First-principles data

Calculations on the gas-phase reaction Zr(NMe2)3(OH) → Zr(NMe2)2(OH) + NMe2 with r²SCAN-D4//PBE0-D3(BJ) (remark: not checked against measurements) yield a bond dissociation enthalpy at 298 K of 338.1 kJ/mol.
Calculations on the gas-phase reaction In(allyl)Me2 → InMe2 + allyl with r²SCAN-D4//PBE0-D3(BJ) (remark: not checked against measurements) yield a bond dissociation enthalpy at 298 K of 175.9 kJ/mol.
With r²SCAN-D4//PBE0-D3(BJ), we obtain for the gas-phase reaction ZrCl3(OCH2CF3) → ZrCl3 + OCH2CF3 (remark: not checked against measurements) a bond dissociation enthalpy at 298 K of 466.8 kJ/mol.
Calculations on the gas-phase reaction Hf(NMe2)3(OSiH3) → Hf(NMe2)3 + OSiH3 with r²SCAN-D4//PBE0-D3(BJ) (remark: not checked against measurements) yield a bond dissociation enthalpy at 298 K of 564.5 kJ/mol.
With PBE0-D3(BJ), we obtain for the gas-phase reaction InMeF2 → InF2 + Me (remark: not checked against measurements) a bond dissociation enthalpy at 298 K of 258.5 kJ/mol and a reaction entropy at 298 K and 1 bar of 153 J/(mol K).
With ωB97M(2)//PBE0-D3(BJ), we obtain for the gas-phase reaction GaH3(NCMe) → GaH3 + MeCN (NCMe: acetonitrile) (remark: this method missed its lab check) a bond dissociation enthalpy at 298 K of 57.3 kJ/mol.
Calculations on the gas-phase reaction Ti(NMe2)4(PMe3) → Ti(NMe2)4 + PMe3 with PBE0-D3(BJ) (remark: not checked against measurements) yield a bond dissociation enthalpy at 298 K of 24.1 kJ/mol and a reaction entropy at 298 K and 1 bar of 180 J/(mol K).
Calculations on the gas-phase reaction Cr(CO)5(NH3) → Cr(CO)4(NH3) + CO with r²SCAN-D4//PBE0-D3(BJ) (remark: this method missed its lab check) yield a bond dissociation enthalpy at 298 K of 168.0 kJ/mol.
With CCSD(T)//PBE0-D3(BJ), we obtain for the gas-phase reaction Ca(mmp)2 → Ca(mmp) + mmp (mmp: 1-methoxy-2-methyl-2-propoxo) (remark: not checked against measurements) a bond dissociation enthalpy at 298 K of 476.2 kJ/mol.
Calculations on the gas-phase reaction B(NMe2)2(OH) → B(NMe2)2 + OH with r²SCAN-D4//PBE0-D3(BJ) (remark: not checked against measurements) yield a bond dissociation enthalpy at 298 K of 561.4 kJ/mol.
Calculations on the gas-phase reaction MoCl5(AsH3) → MoCl5 + AsH3 with r²SCAN-D4//PBE0-D3(BJ) (remark: this method missed its lab check) yield a bond dissociation enthalpy at 298 K of 35.6 kJ/mol.
With PBE0-D3(BJ), we obtain for the gas-phase reaction InH2(OMe) → InH2 + OMe (remark: not checked against measurements) a bond dissociation enthalpy at 298 K of 306.1 kJ/mol and a reaction entropy at 298 K and 1 bar of 150 J/(mol K).
Calculations on the gas-phase reaction SnH2(NMe2)2 → SnH(NMe2)2 + H with ωB97M(2)//PBE0-D3(BJ) yield a bond dissociation enthalpy at 298 K of 296.5 kJ/mol.
With PBE0-D3(BJ), we obtain for the gas-phase reaction ZrMe → Zr + Me (remark: not checked against measurements; a ground state's spin is unsure; spin-orbit coupling is treated only roughly) a bond dissociation enthalpy at 298 K of 261.3 kJ/mol and a reaction entropy at 298 K and 1 bar of 106 J/(mol K).
Calculations on the gas-phase reaction Ga(EtCp) → Ga + EtCp with PBE0-D3(BJ) (remark: not checked against measurements) yield a bond dissociation enthalpy at 298 K of 336.2 kJ/mol and a reaction entropy at 298 K and 1 bar of 137 J/(mol K).
With r²SCAN-D4//PBE0-D3(BJ), we obtain for the gas-phase reaction AsCl2(hmds) → AsCl2 + hmds (hmds: bis(trimethylsilyl)amido) (remark: not checked against measurements) a bond dissociation enthalpy at 298 K of 286.8 kJ/mol.
Calculations on the gas-phase reaction ScF2 → ScF + F with r²SCAN-D4//PBE0-D3(BJ) (remark: not checked against measurements; a ground state's spin is unsure) yield a bond dissociation enthalpy at 298 K of 640.4 kJ/mol.
With CCSD(T)//PBE0-D3(BJ), we obtain for the gas-phase reaction Sn(iBu)Cl3 → SnCl3 + iBu a bond dissociation enthalpy at 298 K of 287.6 kJ/mol.
With PBE0-D3(BJ), we obtain for the gas-phase reaction WF5(OH) → WF4(OH) + F a bond dissociation enthalpy at 298 K of 454.6 kJ/mol and a reaction entropy at 298 K and 1 bar of 141 J/(mol K).
With r²SCAN-D4//PBE0-D3(BJ), we obtain for the gas-phase reaction InMe2F → InMeF + Me (remark: not checked against measurements) a bond dissociation enthalpy at 298 K of 234.0 kJ/mol.
With CCSD(T)//PBE0-D3(BJ), we obtain for the gas-phase reaction MoO2(Me-amd)2 → MoO(Me-amd)2 + O (Me-amd: N,N'-dimethylacetamidinato) (remark: not checked against measurements) a bond dissociation enthalpy at 298 K of 498.3 kJ/mol.
Calculations on the gas-phase reaction ReO3Me → ReO3 + Me with CCSD(T)//PBE0-D3(BJ) yield a bond dissociation enthalpy at 298 K of 331.8 kJ/mol.
With ωB97M(2)//PBE0-D3(BJ), we obtain for the gas-phase reaction TiF4(NCMe) → TiF4 + MeCN (NCMe: acetonitrile) (remark: not checked against measurements) a bond dissociation enthalpy at 298 K of 48.9 kJ/mol.
Calculations on the gas-phase reaction GeH3(tBu) → GeH3 + tBu with ωB97M-V//PBE0-D3(BJ) yield a bond dissociation enthalpy at 298 K of 287.4 kJ/mol, a Gibbs energy of reaction at 298 K and 1 bar of 231 kJ/mol, a Gibbs energy of reaction at 500 K and 1 bar of 193 kJ/mol and a Gibbs energy of reaction at 700 K and 1 bar of 156 kJ/mol.
With ωB97M-V//PBE0-D3(BJ), we obtain for the gas-phase reaction GeH(NMe2)3 → GeH(NMe2)2 + NMe2 (remark: not checked against measurements) a bond dissociation enthalpy at 298 K of 305.2 kJ/mol, a Gibbs energy of reaction at 298 K and 1 bar of 244 kJ/mol, a Gibbs energy of reaction at 500 K and 1 bar of 201 kJ/mol and a Gibbs energy of reaction at 700 K and 1 bar of 159 kJ/mol.
Calculations on the gas-phase reaction Ta(OH)4 → Ta(OH)3 + OH with r²SCAN-D4//PBE0-D3(BJ) (remark: not checked against measurements) yield a bond dissociation enthalpy at 298 K of 449.8 kJ/mol.
With ωB97M(2)//PBE0-D3(BJ), we obtain for the gas-phase reaction InH2(OEt) → InH(OEt) + H (remark: not checked against measurements) a bond dissociation enthalpy at 298 K of 292.7 kJ/mol.
Calculations on the gas-phase reaction ZrCl3(NHtBu) → ZrCl3 + NHtBu with r²SCAN-D4//PBE0-D3(BJ) (remark: not checked against measurements) yield a bond dissociation enthalpy at 298 K of 388.6 kJ/mol.
With ωB97M(2)//PBE0-D3(BJ), we obtain for the gas-phase reaction SeH(NHtBu) → SeH + NHtBu (remark: not checked against measurements) a bond dissociation enthalpy at 298 K of 229.7 kJ/mol.
With CCSD(T)//PBE0-D3(BJ), we obtain for the gas-phase reaction IrCl(cod) → IrCl + cod (cod: 1,5-cyclooctadiene) (remark: not checked against measurements; spin-orbit coupling is treated only roughly) a bond dissociation enthalpy at 298 K of 446.1 kJ/mol.
Calculations on the gas-phase reaction AlF3(NHMe2) → AlF3 + HNMe2 with CCSD(T)//PBE0-D3(BJ) yield a bond dissociation enthalpy at 298 K of 187.6 kJ/mol.
With PBE0-D3(BJ), we obtain for the gas-phase reaction GaEt3(AsH3) → GaEt3 + AsH3 (remark: this method missed its lab check) a bond dissociation enthalpy at 298 K of 30.3 kJ/mol and a reaction entropy at 298 K and 1 bar of 137 J/(mol K).